Calculated properties

Task: estimate the TASK on r²SCAN geometries result for wurtzite CdS, space group P6₃mc (No. 186), doped with Al at 2.78% of the Cd sites (5.5×10^20 cm^-3) (periodic dopant array, charge state q = 0, cell fixed to the undoped r2SCAN+rVV10 lattice, no SOC) (remark: the same calculation in HSE06 missed its lab check).
Answer: optical effective mass along c (undoped host with as many electrons in rigid bands) 0.366 m_e and optical effective mass perpendicular to c (undoped host with as many electrons in rigid bands) 0.413 m_e

Q: What does r²SCAN+rVV10 give for polar orthorhombic (Pca21) Hf0.5Zr0.5O2 with La on 6.25% of the cation sites and Ta on 6.25% of the cation sites ((001) film at +2% biaxial strain, one quasi-random Hf14Zr14La2Ta2O64 cell, lowest unconstrained path found for polarization reversal in 32 formula units)?
A: The volume per cation site (at the transition state) is 35.39 Å³ and the calculated band gap (at the transition state) is 4.2 eV.

Task: estimate the r²SCAN result for an O vacancy with one H 3.4 Å away (charge 0; as H on metal; the missing O was bonded to 1 Ga and 3 Zn; the metals nearest to the vacant site are Zn at 1.8 Å, Ga at 1.8 Å, Zn at 2.9 Å, Zn at 3.4 Å and Zn at 3.4 Å) in amorphous multicomponent oxide with In, Ga and Zn cations in a mole ratio of 1:1:2 (remark: not checked against measurements; a learned potential made the glass; this form is never the stable one in HSE06).
Answer: standard deviation of the whole ESR pattern from In, Ga and H hyperfine splittings 37.3 mT, standard deviation of the whole ESR pattern from In, Ga and H hyperfine splittings (without the nucleus that adds most) 7.1 mT and participation ratio of the spin (as a share of a cell of about 160 atoms) 0.047

Task: estimate the r²SCAN ΔSCF result for a complex of Sc on the Ga site and Al on the Ga site in GaN (charge 0, atom: Sc with 4 N at 2.06 to 2.07 Å, part of the defect) (remark: such values missed their lab check, which had only other elements).
Answer: core-level Sc 2p binding-energy shift (relative to Sc on Ga's site at charge 0) 0.03 eV, initial-state part of the Sc 2p shift (relative to Sc on Ga's site at charge 0) 0.03 eV and final-state (screening) part of the Sc 2p shift (relative to Sc on Ga's site at charge 0) 0.00 eV